Crystal	Space group	Case	Method	Workfunction [eV]
tetragonal La2Sc2Ge2O(001) surface	I4/mmm, No. 139	-	r2SCAN+rVV10	2.31
tetragonal SrAu2O4(121) surface	I41/a, No. 88	-	r2SCAN	5.55
orthorhombic Zr3SiN(011) surface	Cmcm, No. 63	-	r2SCAN	3.56
tetragonal Hf3TaRu4(111) surface	P4/mmm, No. 123	-	r2SCAN	3.99
tetragonal Ca2GeN2(110) surface	P42/mbc, No. 135	-	r2SCAN	3.23
orthorhombic Sc12MgCo5(011) surface	Immm, No. 71	-	r2SCAN	3.59
orthorhombic HfGa(101) surface	Pbcm, No. 57	-	r2SCAN	4.21
rhombohedral Hf2TiN2(01-18) surface	R-3m, No. 166	-	r2SCAN	2.95
Zr2Zn3Al	R-3m	(01-12) surface	r2SCAN	3.75
tetragonal LiSc4Pt3(103) surface	I4/mmm, No. 139	-	r2SCAN	2.85
B2 YMg	Pm-3m	(110) surface	r2SCAN+rVV10	3.73
monoclinic La6Ir3Zn(10-1) surface	P21/m, No. 11	-	r2SCAN	2.51
Y3ReC3	Cmcm	(010) surface	r2SCAN+rVV10	2.57
tetragonal Ta2Ga(332) surface	I4/mcm, No. 140	-	r2SCAN	4.40
orthorhombic Pd4InSb(011) surface	Pnma, No. 62	-	r2SCAN	4.48
orthorhombic ScHfAlSi2(110) surface	Imm2, No. 44	-	r2SCAN	4.43
orthorhombic Ti2TaPt5(011) surface	Ibam, No. 72	-	r2SCAN	4.89
orthorhombic BaMg5Ga2(121) surface	Immm, No. 71	-	r2SCAN	3.50
hexagonal Nb2Cu3Ga(11-22) surface	P63/mmc, No. 194	-	r2SCAN	4.22
orthorhombic Er2SbSe(010) surface	Pmmn, No. 59	-	r2SCAN	3.18
HfTa2N	P4/nmm	(001) surface	r2SCAN	3.00
orthorhombic Zr3S(010) surface	Cmcm, No. 63	-	r2SCAN+rVV10	3.65
orthorhombic Co8Pt(001) surface	Cmcm, No. 63	-	r2SCAN+rVV10	5.03
monoclinic HfZr4O(10-1) surface	C2/c, No. 15	-	r2SCAN	3.37